r2SCAN+rVV10 on rescaled rev-vdW-DF2 geometries gives substitutional Zr at the Mo site 5.0 Å below the Si-terminated (112) surface of tetragonal MoSi2 (remark: the same calculation in rev-vdW-DF2 missed its lab check on pure metals) a substitution energy (Zr taken from solid Zr, Mo returned to solid Mo) of 1.40 eV. DD-PBE0 on HSE06 geometries predicts that a Sn–N defect pair (Sn_{Si}–N_{O}) in alpha-quartz SiO2 (charge 0, spin 1/2, about C1 symmetry, nucleus: O with 2 Si at 1.61 to 1.62 Å, 2.65 Å from the atom with the most spin) has an isotropic ¹⁷O hyperfine coupling a of -5.64 MHz, an axial ¹⁷O hyperfine coupling b (A∥ = a + 2b) of -6.43 MHz, a quadrupole coupling eQVzz/h of ¹⁷O of -5.36 MHz and a net spin on the atom (in its Voronoi cell) of 0.033 electrons. PBE0-D3(BJ)//ωB97X-D3(BJ) gives the gas-phase electron-impact dissociative ionization e + Ge(SH)2 → Ge(SH)⁺ + SH + 2e (remark: not checked against measurements) a thermochemical threshold energy at 0 K of 10.66 eV. B3LYP-D4/C-PCM predicts that the second intermediate in the aqueous cleavage of the Si-Si bond of SiH2(SiH3)-SiH3 (a cluster model of silicon) by HO2⁻ (keeping its O-O bond) (3 further explicit waters, etchant at 1 mol/L, associative path; at this point: with the bond broken and a new group on the center) has a Si-Si distance (bond to the leaving group) of 4.521 Å, a Si-O distance (new bond) of 1.700 Å and an angle between the new bond and the bond to the leaving group of 52 degrees. r2SCAN+rVV10 gives a Si atom (in C2H8NSi; bonded to 2 H and N, and to O of the surface) of reacted SiH3(NMe2) (split into C2H8NSi (on O and Zn) and H (on Ga)) on bare amorphous InGaZnO4 (coverage 0.86 per nm²) (remark: one small patch, and a learned potential made the glass; other products may be lower) a shortest bond length Si-H of 1.48 Å, a longest bond length Si-H of 1.49 Å, a bond length Si-N of 1.82 Å, a bond length Si-O (to the surface) of 1.60 Å and a height above the adsorbate-free surface's top heavy atom of 1.2 Å. r2SCAN+rVV10 predicts that a C atom (in C6H14N; bonded to 3 H and C; one of 4 alike) of the adsorbed product of the step SiH3(NiPr2) → SiH3* + NiPr2* on bare Mo(110) surface (coverage 0.89 per nm²) (remark: the product may have lower forms) has a bond length C-H of 1.09 Å, a bond length C-C of 1.52 Å and a height above the adsorbate-free surface's top heavy atom of 3.8 Å. r2SCAN+rVV10 gives one Ta atom on free-standing monolayer 1H-WSe2 with a vacancy of one W and all its six Se neighbours (remark: not checked against measurements; may not be converged; the empty opening is metastable; leaving the opening costs more) a barrier to pass through the sheet from where it lands of 0.74 eV. r2SCAN+rVV10 predicts that atomic N adsorbed on TiN(111), with a full layer of O in the places of the next N (coverage 1.08 per nm²) (remark: an idealized termination; a bond of the surface opens) has a shortest bond from adsorbate N to surface Ti of 1.97 Å and a shortest bond from adsorbate N to surface N of 1.37 Å. transition-state theory with Eckart tunneling on CCSD(T)//ωB97X-D3(BJ) predicts that the gas-phase silylation AlH(CH3)2 + Si2H6 → Al(SiH3)(CH3)2 + SiH4 (remark: not checked against measurements) has a log10 of the rate constant in cm³ molecule⁻¹ s⁻¹ (100 °C, high-pressure limit) of -25.2, a log10 of the rate constant in cm³ molecule⁻¹ s⁻¹ (200 °C, high-pressure limit) of -22.9, a log10 of the rate constant in cm³ molecule⁻¹ s⁻¹ (300 °C, high-pressure limit) of -21.4 and a log10 of the rate constant in cm³ molecule⁻¹ s⁻¹ (400 °C, high-pressure limit) of -20.3. ωB97M-V/SMD//B3LYP-D4 gives the aqueous cleavage of the Si-O bond of Si(OH)F2-OSiH3 (a cluster model of SiO2) by F⁻ (6 further explicit waters, etchant at 1 mol/L, associative path) (remark: this method missed its lab check) a Gibbs energy barrier at 25 °C (largest rise from the reactants or any minimum reached first) of 51.7 kJ/mol, a log10 of the Eyring rate per bond in s⁻¹ (25 °C, 1 mol/L of etchant) of 3.7 and a log10 of the second-order Eyring rate constant per bond in L mol⁻¹ s⁻¹ (25 °C, dilute limit) of 6.9. HSE06 + Boltzmann transport with a constant relaxation time predicts that Tl-1212 TlSr2CaCu2O7 (r2SCAN structure) (remark: the same calculation in r2SCAN missed its lab check on Hall coefficients for a constant mean free path; a component's sign depends on the scattering that is assumed; so anisotropic that a polycrystal's value can lie far from the mean; numerically unsure, as it hardly conducts in one direction) has an ordinary weak-field Hall coefficient at 295 K (negative if electron-like) (field along a) of -21.6 ×10⁻¹⁰ m³/C, an ordinary weak-field Hall coefficient at 295 K (negative if electron-like) (field along c) of 2.47 ×10⁻¹⁰ m³/C and an ordinary weak-field Hall coefficient at 295 K (negative if electron-like) (averaged over directions) of -13.5 ×10⁻¹⁰ m³/C. HSE06 on r2SCAN+rVV10 geometries predicts that a slab model of the orthorhombic Pca21 HfO2 (001) surface (free-standing, 6 cation layers) (polar axis c, with 1 HCl taken up on each face per 26 Å² cell, faces named by its polarization as cut) (remark: not checked against measurements; the film left that phase as it relaxed, and what it became depends on the search; sensitive to the arrangement of H; the k-mesh can miss a band edge) has an ionisation energy (polarization's positive face) of 8.59 eV, an ionisation energy (polarization's negative face) of 8.02 eV, an electron affinity (polarization's positive face) of 3.35 eV, an electron affinity (polarization's negative face) of 2.78 eV and a calculated band gap (counting any surface states) of 5.24 eV.